Calculated properties

Formula	Symmetry	Functional	Modulus of elasticity in shear [GPa]	E [GPa]
K5Se3	I4/m	r²SCAN+rVV10	13	33
LiTiO2	Pmc21	r²SCAN	85	210
Cs<sub>4</sub>TeI<sub>2</sub>	#65	r²SCAN	3	7
stannite Cu2ZnGeS4	I-42m	r²SCAN	37	97
InSiSe<sub>3</sub>	#162	r²SCAN+rVV10	19	47
BeLa<sub>2</sub>GeO<sub>6</sub>	#5	r²SCAN	52	138
PtRh	#10	GGA-PBEsol	105	282
ordered Mg<sub>0.5</sub>Cd<sub>0.5</sub>I<sub>2</sub>	#82	r²SCAN	4	11
Zn<sub>2</sub>SiO<sub>4</sub>-III	#62	r²SCAN+rVV10	36	95
Sr3LaNi4H12	Im-3m	r²SCAN	47	120
Ga<sub>20</sub>Au<sub>11</sub>K	#164	r²SCAN+rVV10	15	42
Ba3SrSi8	P-3m1	r²SCAN	41	99
WHf<sub>2</sub>Te<sub>2</sub>	#139	r²SCAN+rVV10	33	85
AuBe<sub>4</sub>Cu<sub>9</sub>Si<sub>4</sub>B<sub>2</sub>S<sub>20</sub>	#82	r²SCAN	47	122
Cd<sub>4</sub>K<sub>10</sub>Si<sub>4</sub>S<sub>17</sub>	#161	r²SCAN+rVV10	6	17
Cu2InMoO4	R-3m	r²SCAN+U	37	101
Sc<sub>2</sub>Zn<sub>2</sub>O<sub>5</sub>	#160	r²SCAN	56	150
CdAs<sub>2</sub>	#33	r²SCAN	22	59
NaLi3Cu2Sn2	I-42d	r²SCAN	34	84
BiSn<sub>2</sub>Rh<sub>3</sub>	#191	r²SCAN	71	183
GaReGe	#107	r²SCAN	157	374
ordered AlSb<sub>0.25</sub>As<sub>0.75</sub>	#31	r²SCAN+rVV10	40	101
CdIn	I41md	GGA-PBEsol	4	11
ZnAs2	Pna21	r²SCAN	36	90